Computed values

r²SCAN predicts that an O atom (bonded to 1 In, 1 Ga and 1 Zn; 3.14 Å from the defect) at an O vacancy (charge 0; the missing O was bonded to 1 In, 1 Ga and 1 Zn; nearest metals Ga at 1.6 Å, In at 2.4 Å, Zn at 2.5 Å, Zn at 2.8 Å and In at 3.0 Å) in amorphous InGaZnO4 (cooled at 270 K/ps) (remark: such values missed their lab check; a learned potential made the glass; it may ionize in a larger cell) has a quadrupole coupling C_Q of ¹⁷O of 3.86 MHz and a field-gradient asymmetry η of 0.68. r²SCAN gives an O atom (bonded to 1 In, 1 Ga and 2 Zn at 1.89 to 2.24 Å) in amorphous mixed oxide of indium, gallium and zinc in the atomic proportions 1:3:2 (pristine, quenched model 3) (remark: such values missed their lab check; a learned potential made the glass) a quadrupole coupling C_Q of ¹⁷O of -2.36 MHz and a field-gradient asymmetry η of 0.57. r²SCAN predicts that an O atom (bonded to 3 In; 3.08 Å from the defect) at interstitial H (charge -1; as a hydroxyl; nearest metals Ga at 2.5 Å, In at 2.6 Å, In at 2.9 Å, Ga at 3.0 Å and In at 3.1 Å) in amorphous indium gallium oxide with an atomic In:Ga ratio of 3:1 (remark: such values missed their lab check; a learned potential made the glass; metals trap two of the electrons, and in HSE06 such forms are almost never as stable as charge +1) has a quadrupole coupling C_Q of ¹⁷O of 3.77 MHz and a field-gradient asymmetry η of 0.39. r2SCAN with semicore states gives an O atom (bonded to 1 In and 3 Zn at 2.00 to 2.09 Å) in amorphous mixed oxide of indium, gallium and zinc in the atomic proportions 2:1:2 (pristine, quenched model 3) (remark: such values missed their lab check; a learned potential made the glass) a quadrupole coupling C_Q of ¹⁷O of 1.47 MHz. HSE06 on r2SCAN geometries predicts that an O atom (bonded to 1 In and 2 Ga; to 1 In and 3 Ga without the defect; 3.83 Å from the defect) at interstitial H (charge -1; as H on metal; nearest metals In at 1.9 Å, Ga at 2.4 Å, In at 2.6 Å, Ga at 2.9 Å and In at 3.0 Å) in amorphous In-Ga oxide (In:Ga = 2:1) (remark: such values missed their lab check; a learned potential made the glass; usually not the lowest form at this charge) has a quadrupole coupling C_Q of ¹⁷O of -2.90 MHz. HSE06 on r2SCAN geometries predicts that an O atom (bonded to 1 In and 2 Ga at 1.84 to 2.03 Å) in amorphous mixed oxide of indium, gallium and zinc in the atomic proportions 2:2:1 (pristine, quenched model 1) (remark: such values missed their lab check; a learned potential made the glass) has a quadrupole coupling C_Q of ¹⁷O of 5.28 MHz. LAK on r2SCAN geometries predicts that an O atom (bonded to 2 In and 2 Zn; 3.39 Å from the defect) at an O vacancy (charge 0; the missing O was bonded to 3 In; nearest metals In at 1.4 Å, In at 2.1 Å, In at 2.4 Å, In at 3.3 Å and In at 3.3 Å) in amorphous indium zinc oxide with an atomic In:Zn ratio of 2:1 (remark: such values missed their lab check; a learned potential made the glass) has a quadrupole coupling C_Q of ¹⁷O of 2.37 MHz. LAK on r2SCAN geometries predicts that an O atom (bonded to 1 In and 3 Zn; 2.41 Å from the defect) at interstitial H (charge +1; as a hydroxyl; nearest metals Zn at 2.2 Å, Zn at 2.3 Å, Zn at 2.4 Å, In at 2.8 Å and In at 2.9 Å) in amorphous mixed oxide of indium, gallium and zinc in the atomic proportions 5:1:6 (remark: such values missed their lab check; a learned potential made the glass; the sign means little, as η is near 1) has a quadrupole coupling C_Q of ¹⁷O of 1.71 MHz.